compound & method & remark & binding energy of the free neutral atom to the sheet (positive if bound) [eV] \\
\hline
Te adatom on free-standing monolayer 2H-WS2 & hybrid DFT (HSE06) & not checked against measurements & 0.54 \\